[r²SCAN] trigonal MgPd3Ni2 intermetallic (#164): density of states within about 0.2 eV of the Fermi level = 0.756 states/eV per atom, spin polarisation near the Fermi level = -72.84 %, largest spin moment on one atom = 0.983 μB
[r²SCAN] monoclinic Na2ZnSnSeS3 (#8): lattice constant a = 7.892 Å, lattice constant b = 7.787 Å, lattice constant c = 7.698 Å, density = 3.279 g/cm³, mean distance to the nearest neighbour = 2.471 Å, β of the conventional cell = 119.8 °
[r2SCAN+D4] triclinic ZnInGaSe3Te (#1): electron effective mass = 0.16 electron masses
[HLE16] tetragonal KBSiS4 (#82): theoretical band gap = 3.91 eV
[WC] trigonal GeRu2O6 (#162): density of states within about 0.2 eV of the Fermi level = 0.636 states/eV per atom, spin polarisation near the Fermi level = 25.59 %, largest spin moment on one atom = 0.525 μB
[rev-vdW-DF2] tetragonal ZrTiPd intermetallic (#129), +1.6% biaxial strain in the (001) plane: density of states within about 0.2 eV of the Fermi level = 0.772 states/eV per atom, energy relative to the unstrained cell = 3.107 meV/atom, mean in-plane stress, positive in tension = 2.076 GPa
[r2SCAN+SOC] orthorhombic La2PdSi3 (lanthanum palladium silicide) (#25), +3% biaxial strain in the (001) plane: density of states within about 0.2 eV of the Fermi level = 0.404 states/eV per atom
[r²SCAN] orthorhombic C3Si7 (#44): theoretical band gap = 0.00 eV